Computed values

| Compound | Space group | Case | Functional | Electron affinity [eV] |
|---|---|---|---|---|
| tetragonal Zn$_{5}$S$_{4}$Te | I$\bar{4}$, No. 82 | (100) face, 4.3 Å slab | r²SCAN | 3.8 |